Compound; Symmetry; experimental value; Functional; Remark; Result
KLu2F7; Cmmm; -; r2SCAN; -; "density 5.398 g/cm³; mean distance to the nearest neighbour 2.244 Å; lattice constant a 6.866 Å; lattice constant b 11.01 Å; lattice constant c 4.250 Å; mean distance from Lu to its 7 nearest neighbours 2.178 Å"
ordered In0.5Al2.5As2Bi; P3m1; -; r2SCAN; -; "density 5.037 g/cm³; mean distance to the nearest neighbour 2.548 Å; lattice constant a 4.188 Å; lattice constant c 21.00 Å; mean distance from the Bi site to its 4 nearest neighbours 2.724 Å"
Ni2AlSi; Fm-3m; -; r2SCAN; -; "density 6.415 g/cm³; mean distance to the nearest neighbour 2.438 Å; lattice constant a 5.631 Å; mean distance from the Ni site to its 8 nearest neighbours 2.438 Å"
CdBr2; P3m1; CdBr2 (R-3m): density = 5.2 g/cm³ (298 K); r2SCAN+D3(BJ); -; "density 5.202 g/cm³; mean distance to the nearest neighbour 2.784 Å; lattice constant a 3.989 Å; lattice constant c 18.92 Å; mean distance from the Br site to its 3 nearest neighbours 2.784 Å"
Sc2AgGa3; P3m1; -; r2SCAN; -; "density 6.131 g/cm³; mean distance to the nearest neighbour 2.669 Å; lattice constant a 4.337 Å; lattice constant c 6.768 Å; mean distance from the Ag site to its 10 nearest neighbours 2.845 Å"
ordered Al0.5Ga0.5VO4; C2/m; -; r2SCAN; -; "density 4.069 g/cm³; mean distance to the nearest neighbour 1.741 Å; lattice constant a 8.128 Å; lattice constant b 5.535 Å; lattice constant c 5.925 Å; β of the conventional cell 90.08 °"
K2BaSrSb2; P-4m2; -; r2SCAN; -; "density 3.384 g/cm³; mean distance to the nearest neighbour 3.506 Å; lattice constant a 5.746 Å; lattice constant c 8.124 Å; mean distance from the K site to its 4 nearest neighbours 3.519 Å"
Rb2BaThTe4; P2/m; -; r2SCAN; -; "density 5.039 g/cm³; mean distance to the nearest neighbour 3.337 Å; lattice constant a 8.498 Å; lattice constant b 4.806 Å; lattice constant c 8.907 Å; β of the conventional cell 107.9 °"
Zr5Al; Cmmm; -; r2SCAN; -; "density 6.124 g/cm³; mean distance to the nearest neighbour 3.099 Å; lattice constant a 4.424 Å; lattice constant b 13.45 Å; lattice constant c 4.404 Å; mean distance from Zr to its 8 nearest neighbours 3.110 Å"
K2Li2TiTe4; C222; -; r2SCAN; -; "density 3.591 g/cm³; mean distance to the nearest neighbour 2.894 Å; lattice constant a 6.505 Å; lattice constant b 14.26 Å; lattice constant c 6.483 Å; mean distance from the Ti site to its 4 nearest neighbours 2.612 Å"
In4Al3As2P5; R3m; -; r2SCAN; -; "density 4.150 g/cm³; mean distance to the nearest neighbour 2.471 Å; lattice constant a 4.083 Å; lattice constant c 70.27 Å; mean distance from the P site to its 4 nearest neighbours 2.494 Å"
Cs2TiCl4Br2; C2/m; -; r2SCAN; -; "density 3.580 g/cm³; mean distance to the nearest neighbour 2.677 Å; lattice constant a 12.68 Å; lattice constant b 7.341 Å; lattice constant c 6.133 Å; β of the conventional cell 90.45 °"
Ba2GeAl; R3m; -; PBEsol; -; "density 4.194 g/cm³; mean distance to the nearest neighbour 2.937 Å; lattice constant a 4.329 Å; lattice constant c 27.39 Å; mean distance from the Ge site to its 3 nearest neighbours 2.556 Å"
Y4ZnSi3; P4/mmm; -; r2SCAN; -; "density 4.804 g/cm³; mean distance to the nearest neighbour 3.060 Å; lattice constant a 4.739 Å; lattice constant c 7.776 Å; mean distance from the Si site to its 8 nearest neighbours 3.062 Å"
ordered TaAs1.5P0.5; P1; -; r2SCAN; -; "density 9.784 g/cm³; mean distance to the nearest neighbour 2.540 Å; mean distance from P to its nearest neighbour 2.343 Å; mean distance from As to its nearest neighbour 2.576 Å"
Cu3RhAl4; Im-3m; -; r2SCAN; -; "density 6.414 g/cm³; mean distance to the nearest neighbour 2.565 Å; lattice constant a 5.924 Å; mean distance from Rh to its 8 nearest neighbours 2.565 Å; mean distance from Cu to its 8 nearest neighbours 2.565 Å"
BaZnOTe; P6_3mc; -; r2SCAN; -; "density 5.550 g/cm³; mean distance to the nearest neighbour 2.269 Å; lattice constant a 4.322 Å; lattice constant c 12.81 Å; mean distance from the Te site to its 3 nearest neighbours 2.702 Å"
BaBSe3; P1; -; PBEsol; -; "density 4.587 g/cm³; mean distance to the nearest neighbour 2.236 Å; lattice constant a 4.507 Å; lattice constant b 6.925 Å; lattice constant c 9.712 Å; mean distance from the Se site to its first shell of neighbours 2.011 Å"
CdBe4S2Se3; R3m; -; r2SCAN; -; "density 4.126 g/cm³; mean distance to the nearest neighbour 2.191 Å; lattice constant a 3.691 Å; lattice constant c 46.00 Å; mean distance from the Be site to its 4 nearest neighbours 2.225 Å"
MgCu3S2Te2; R3m; -; r2SCAN; -; "density 5.013 g/cm³; mean distance to the nearest neighbour 2.368 Å; lattice constant a 3.927 Å; lattice constant c 39.76 Å; mean distance from the Cu site to its 4 nearest neighbours 2.448 Å"
YIn2Ga2N5; Imm2; -; r2SCAN; -; "density 6.147 g/cm³; mean distance to the nearest neighbour 2.065 Å; lattice constant a 3.424 Å; lattice constant b 3.431 Å; lattice constant c 24.28 Å; mean distance from the Y site to its 4 nearest neighbours 2.220 Å"
InSbSTe2; C2/m; -; r2SCAN+D3(BJ); -; "density 5.907 g/cm³; mean distance to the nearest neighbour 2.759 Å; lattice constant a 19.71 Å; lattice constant b 4.093 Å; lattice constant c 7.334 Å; β of the conventional cell 95.47 °"
Ti4NiAg; Cmmm; -; r2SCAN; -; "density 6.264 g/cm³; mean distance to the nearest neighbour 2.753 Å; lattice constant a 4.137 Å; lattice constant b 11.05 Å; lattice constant c 4.154 Å; mean distance from the Ni site to its 12 nearest neighbours 2.815 Å"
TiCrRu2Ir4; P4/mmm; -; r2SCAN; -; "density 16.12 g/cm³; mean distance to the nearest neighbour 2.657 Å; lattice constant a 5.390 Å; lattice constant c 3.797 Å; mean distance from Ir to its 12 nearest neighbours 2.692 Å; mean distance from Ru to its 12 nearest neighbours 2.692 Å"
CsAgF5; C2/m; -; r2SCAN; -; "density 4.460 g/cm³; mean distance to the nearest neighbour 2.122 Å; lattice constant b 4.216 Å; lattice constant c 6.813 Å; β of the conventional cell 127.8 °; mean distance from the Cs site to its 14 nearest neighbours 3.274 Å"
Sn4CdSTe4; R3m; -; PBEsol; -; "density 6.564 g/cm³; mean distance to the nearest neighbour 3.022 Å; lattice constant a 4.355 Å; lattice constant c 52.21 Å; mean distance from the Sn site to its 6 nearest neighbours 3.073 Å"
ordered ZnSi0.5Ge0.5Se3; R3; -; r2SCAN+D3(BJ); -; "density 5.361 g/cm³; mean distance to the nearest neighbour 2.398 Å; lattice constant a 6.364 Å; lattice constant c 18.69 Å; mean distance from Ge to its 6 nearest neighbours 2.553 Å; mean distance from Si to its 6 nearest neighbours 2.472 Å"
Ta6VCr2Co3; Immm; -; r2SCAN; doubtful; "density 13.41 g/cm³; mean distance to the nearest neighbour 2.656 Å; lattice constant a 4.356 Å; lattice constant b 6.157 Å; lattice constant c 13.09 Å; mean distance from Cr to its 8 nearest neighbours 2.661 Å"
ordered SnHgSe0.5Te1.5; R3m; -; r2SCAN+rVV10; -; "density 8.140 g/cm³; mean distance to the nearest neighbour 3.019 Å; lattice constant a 4.309 Å; lattice constant c 41.87 Å; mean distance from the Hg site to its 6 nearest neighbours 3.037 Å"
CsCdCuSe2; Cmme; -; HSE06; -; "density 5.016 g/cm³; mean distance to the nearest neighbour 2.649 Å; lattice constant a 6.787 Å; lattice constant b 14.74 Å; lattice constant c 6.177 Å; mean distance from the Cd site to its 4 nearest neighbours 2.701 Å"
Nb3CuRh2; C2/m; -; r2SCAN; -; "density 9.864 g/cm³; mean distance to the nearest neighbour 2.737 Å; lattice constant a 9.676 Å; lattice constant b 5.598 Å; lattice constant c 7.564 Å; β of the conventional cell 115.7 °"
CuInBi; P6_3mc; -; r2SCAN; -; "density 8.986 g/cm³; mean distance to the nearest neighbour 2.748 Å; lattice constant a 4.429 Å; lattice constant c 8.429 Å; mean distance from the Cu site to its 7 nearest neighbours 2.801 Å"